Simulation summary

Mn<sub>5</sub>Co<sub>4</sub>Pt [P4/mmm] / PET-OMat-S (machine-learned potential) / bulk modulus 198 GPa
ordered MgSe<sub>0.25</sub>Te<sub>0.375</sub>S<sub>0.375</sub> [Pm] / MACE-MPA-0 (machine-learned potential) / bulk modulus 46 GPa
ordered In<sub>0.75</sub>Ga<sub>0.25</sub>P [P-43m] / PBEsol+D3(BJ) / bulk modulus 74 GPa
Mn<sub>2</sub>Pt<sub>3</sub>Ni<sub>3</sub> [Pmmm] / MACE-MPA-0 (machine-learned potential) / bulk modulus 206 GPa
Zr<sub>3</sub>Si<sub>3</sub>N<sub>8</sub> [P-6] / DFT (PBE) / bulk modulus 141 GPa
ordered W<sub>0.5</sub>Mo<sub>0.5</sub>N [P3m1] / PET-OMAD-S (machine-learned potential) / bulk modulus 357 GPa
TiMoAl<sub>4</sub> [Amm2] / EAM (force field) (remark: doubtful: it relaxed to a cell whose proportions differ from the given one's by over 8%) / bulk modulus 51 GPa
CdCl2-type anhydrous magnesium chloride / PBE+D3(BJ) / bulk modulus 23 GPa
Al8Te4Se3S [P3m1] / PET-OMat-S+D3(BJ) (machine-learned potential) / bulk modulus 28 GPa
SnTe [P63/mmc], started as NiAs type / DFT (r2SCAN) / bulk modulus 40 GPa [experimental value: SnTe (cubic, Fm-3m): bulk modulus = 44.7 GPa (single crystal, 150 K, from single-crystal elastic constants)]
Pb<sub>2</sub>AlTaO<sub>6</sub> [P4/mmm] / SevenNet-l3i5 (machine-learned potential) / bulk modulus 171 GPa
ordered Ge<sub>0.9</sub>Si<sub>0.1</sub> [I-4m2] / PET-OMAD-S (machine-learned potential) / bulk modulus 67 GPa